With LDA, we obtain for monoclinic MgO3Zn2 (Cm) a shortest Mg–neighbor distance in the first coordination shell of 1.940 Å and a largest Mg–ligand distance in the first coordination shell of 1.955 Å.